Calculated properties

Task: estimate the r2SCAN+SOC result for electrons in WMo2Te2Se4 in P3m1 (remark: The undoped crystal's own electrons and holes change the coefficient by 10 μV/K or more up to 10¹⁸ per cm³ at 600 K and up to 10¹⁹ at 900 K, and the second set's often at heavier doping and lower temperature too. Those values hang on the gap, and on giving electrons and holes the same relaxation time. r2SCAN usually makes a gap too narrow. HSE06 gives these bands a gap of 0.69 eV).
Answer: maximum PF/τ at 300 K 8.8 ×10¹⁰ W/(m K² s), maximum PF/τ at 600 K 19 ×10¹⁰ W/(m K² s) and maximum PF/τ at 900 K 28 ×10¹⁰ W/(m K² s)

Q: What does HSE06+SOC give for electrons in CsLi2Cl3 in Pbcn?
A: The maximum PF/τ at 600 K with a Seebeck coefficient of at least 100 μV/K in magnitude is 7.3 ×10¹⁰ W/(m K² s) and the maximum PF/τ at 900 K with a Seebeck coefficient of at least 100 μV/K in magnitude is 14 ×10¹⁰ W/(m K² s).

Q: What does HSE06+SOC give for electrons in Rb2As3 in Fmmm?
A: The maximum PF/τ at 300 K is 12 ×10¹⁰ W/(m K² s), the maximum PF/τ at 600 K is 26 ×10¹⁰ W/(m K² s) and the maximum PF/τ at 900 K is 35 ×10¹⁰ W/(m K² s).

Q: What does HSE06+SOC give for holes in BaSrGe in Pnma?
A: The maximum PF/τ at 900 K is 17 ×10¹⁰ W/(m K² s).